A Se substitutional on S (site 4 of 5) in Sn₂Mo₂S₇Te (Cm, no. 8) (1 in 28) was studied in HSE06, where its substitution energy equals 0.28 eV.

Within HSE06, the (001) face of LaSbO₄ (C2/c, no. 15) (6.1 Å film) is found to have an electron affinity of 2.87 eV.